Simulation summary

Task: estimate the PBEsol result for trigonal Pt3SeTe5 (No. 157).
Answer: volume 23.6 Å³/atom

Q: What does TM give for Zr_Hf in trigonal YHfB4 (No. 164) (site fraction 1/9)?
A: The density of states within about 0.4 eV of the Fermi level is 0.227 states/eV per atom.